Calculated properties

- second TS of Sc-O bond breaking in the Sc-silicate model cluster Sc(OH)2(H2O)-OSi(OH)3 by H3PO4 in aqueous solution, 3 further explicit waters, etchant at 1 mol/L, a path on which the metal first binds the new group; at this point: H transfer: B3LYP-D4/C-PCM r(Sc–O_leaving) 2.198 Å, imaginary-mode frequency νi (magnitude) 604 cm-1